Computed values

r2SCAN+rVV10 gives the reaction SiH2(g) + CH3* → CH2(SiH3)* (insertion in a surface bond) at a surface Si atom on 3C-SiC(001)-2×1, otherwise covered with H (a neighbouring Si bears H, 1.52 nm² cell) a length of the new Si-C bond in the product of 1.87 Å and a length of the new Si-H bond in the product of 1.49 Å.